DFT results

1. Cs2Se2 (Immm): r2SCAN+rVV10 E_form -1.14 eV atom⁻¹
2. Fe7Ni (Im-3m): r2SCAN E_form -0.04 eV atom⁻¹
3. LaGaTe2 (R-3m): r2SCAN+rVV10 E_form -1.13 eV atom⁻¹
4. Zn8OsGe7As12P4 (#1): r2SCAN E_form -0.19 eV atom⁻¹
5. GaNi3Mn (#71): r2SCAN E_form -0.32 eV atom⁻¹
6. Sb2TeI (#166): r2SCAN+rVV10 E_form -0.18 eV atom⁻¹
7. Nb3Sr2Li2O10 (#139): r2SCAN+rVV10 E_form -3.03 eV atom⁻¹
8. Al10Ge2O19 (Cmc21): r2SCAN E_form -2.96 eV atom⁻¹